| Compound | Space group | Theory | Unscreened plasma energy of the conduction electrons [eV] | Minimum Drude plasma frequency over polarization directions [eV] | Lowest volume plasmon energy Ep [eV] | αs (opaque sample) [%] | Luminous transmittance T_lum for a 10 nm thin film [%] | Width of the hyperbolic frequency range [eV] |
|---|---|---|---|---|---|---|---|---|
| LaMg2Bi2 | P-3m1 | r2SCAN+rVV10 | 3.17 | 1.15 | 11.94 | 60 | 30 | 0.48 |